DFT results

Q: What does r2SCAN give for TaCo₄P₂ (space group P4₂/mnm, #136)?
A: The volumetric mass density is 9.90 g/cc, the energy above the convex hull of competing phases is 90 meV atom⁻¹, the atomization energy per atom is 5.25 eV atom⁻¹ and the DOS at E_F is 0.61 per eV per atom.

Task: estimate the PBE result for magnesium hexafluorosilicate (space group Fm3̄m, #225).
Answer: volumetric mass density 2.70 g/cc, energy above the convex hull of competing phases -15 meV atom⁻¹ and atomization energy per atom 4.93 eV atom⁻¹

Task: estimate the r²SCAN+rVV10 result for CuCrSnSe4 (space group Imma).
Answer: volumetric mass density 5.99 g/cc, energy above the convex hull of competing phases -21 meV atom⁻¹ and atomization energy per atom 3.74 eV atom⁻¹
Measurements on CuCrSnSe4 (cubic, Fd-3m) find a density of 6.01 g/cm³ (X-ray density).

Task: estimate the r2SCAN result for AcPtH5 (space group P21).
Answer: volumetric mass density 8.77 g/cc, energy above the convex hull of competing phases 22 meV atom⁻¹ and atomization energy per atom 3.53 eV atom⁻¹

Q: What does r²SCAN+rVV10 give for KBiP2S6 (space group P21)?
A: The volumetric mass density is 3.49 g/cc, the energy above the convex hull of competing phases is -24 meV atom⁻¹ and the atomization energy per atom is 3.54 eV atom⁻¹.

Q: What does r2SCAN give for CsNaCuS3 (space group C2)?
A: The volumetric mass density is 2.83 g/cc and the atomization energy per atom is 3.21 eV atom⁻¹.

Q: What does r2SCAN give for NaMn₂SbTe (space group I4mm, #107)?
A: The volumetric mass density is 4.49 g/cc, the energy above the convex hull of competing phases is 46 meV atom⁻¹ and the atomization energy per atom is 3.00 eV atom⁻¹.

Q: What does r²SCAN+rVV10 give for CsAlTe₂ (space group C2/c, #15)?
A: The volumetric mass density is 4.31 g/cc, the energy above the convex hull of competing phases is -94 meV atom⁻¹ and the atomization energy per atom is 3.38 eV atom⁻¹.

Q: What does r2SCAN give for LuAuSi (space group P6̄m2, #187)?
A: The volumetric mass density is 11.39 g/cc, the energy above the convex hull of competing phases is 19 meV atom⁻¹, the atomization energy per atom is 4.94 eV atom⁻¹ and the DOS at E_F is 0.51 per eV per atom.

Task: estimate the PBE result for CeNiBN (space group P4/nmm).
Answer: volumetric mass density 7.64 g/cc, energy above the convex hull of competing phases -22 meV atom⁻¹, atomization energy per atom 6.17 eV atom⁻¹ and DOS at E_F 1.14 per eV per atom

Q: What does r2SCAN give for Tc₃N₂ (space group R3̄m, #166)?
A: The volumetric mass density is 10.17 g/cc, the atomization energy per atom is 5.80 eV atom⁻¹ and the DOS at E_F is 0.492 per eV per atom.

Task: estimate the PBE result for CaLu2SnO6 (space group P-1).
Answer: volumetric mass density 7.07 g/cc, energy above the convex hull of competing phases 1 meV atom⁻¹ and atomization energy per atom 6.10 eV atom⁻¹

Q: What does r²SCAN+D4 give for fluorosilane (space group P2₁/c, #14)?
A: The volumetric mass density is 1.34 g/cc and the energy above the convex hull of competing phases is 31 meV atom⁻¹.

Task: estimate the r2SCAN result for delafossite CuAlO2 (space group R-3m).
Answer: volumetric mass density 5.14 g/cc, energy above the convex hull of competing phases -27 meV atom⁻¹ and atomization energy per atom 5.58 eV atom⁻¹
Measurements on it find a density of 5.104 g/cm³ (rhombohedral, X-ray).

Task: estimate the r²SCAN+rVV10 result for In₆RhCl₃ (space group R3̄c, #167).
Answer: volumetric mass density 5.23 g/cc, energy above the convex hull of competing phases 209 meV atom⁻¹, atomization energy per atom 3.12 eV atom⁻¹ and DOS at E_F 0.09 per eV per atom

Q: What does PBE give for LuRuB₄ (space group Cmmm, #65)?
A: The volumetric mass density is 8.96 g/cc, the energy above the convex hull of competing phases is -15 meV atom⁻¹, the atomization energy per atom is 6.61 eV atom⁻¹ and the DOS at E_F is 0.20 per eV per atom.

Task: estimate the r2SCAN result for LaGdRu₆C₂ (space group Fm3̄m, #225).
Answer: volumetric mass density 10.53 g/cc, atomization energy per atom 6.20 eV atom⁻¹ and DOS at E_F 0.48 per eV per atom

Q: What does r²SCAN+U give for Ni3(AsO4)2 (space group Cmce)?
A: The volumetric mass density is 5.52 g/cc and the energy above the convex hull of competing phases is -27 meV atom⁻¹.
As measured, Ni3(AsO4)2 (xanthiosite, P21/c) has a density of 5.388 g/cm³ (X-ray density).

Q: What does r²SCAN+rVV10 give for CsBaI3 (space group Cmcm)?
A: The volumetric mass density is 4.27 g/cc, the energy above the convex hull of competing phases is 48 meV atom⁻¹ and the atomization energy per atom is 3.42 eV atom⁻¹.
In the lab, CsBaI3 (phase not stated) shows a density of 4.8 g/cm³ (single crystal, Eu-doped).

Q: What does r2SCAN give for Cd3P2 (space group P-3m1) (no spin)?
A: The volumetric mass density is 6.18 g/cc, the atomization energy per atom is 2.06 eV atom⁻¹ and the DOS at E_F is 0.089 per eV per atom.
As measured, Cd3P2 (P42/nmc) has a density of 5.6 g/cm³ (300 K, X-ray).

Task: estimate the r2SCAN result for A15 V3Sb (space group Pm-3n).
Answer: volumetric mass density 7.73 g/cc, energy above the convex hull of competing phases -70 meV atom⁻¹, atomization energy per atom 4.42 eV atom⁻¹ and DOS at E_F 0.42 per eV per atom

Q: What does r2SCAN give for Ta4O7Cl5 (space group Pmmm)?
A: The volumetric mass density is 3.51 g/cc, the energy above the convex hull of competing phases is 45 meV atom⁻¹ and the atomization energy per atom is 6.12 eV atom⁻¹.

Q: What does r2SCAN give for MgZn2Sb2 (space group P-3m1) (no spin)?
A: The volumetric mass density is 5.65 g/cc, the atomization energy per atom is 2.14 eV atom⁻¹ and the DOS at E_F is 0.11 per eV per atom.

Q: What does r2SCAN give for tetragonal KBiTi₂O₆ (space group P4mm, #99)?
A: The volumetric mass density is 6.15 g/cc and the atomization energy per atom is 5.57 eV atom⁻¹.
Experiment gives K0.5Bi0.5TiO3 (alloy, tetragonal, P4mm) a density of 5.77 g/cm³ (ceramic, 298 K, X-ray density, powder XRD Rietveld).